Cs2 Ge1 P2 [Ibam] / r2SCAN+rVV10 / density ρ: 3.96 g/cm3 / decomposition energy (negative if stable): -29 meV atom⁻¹ / crystal binding energy relative to isolated atoms: 3.08 eV per atom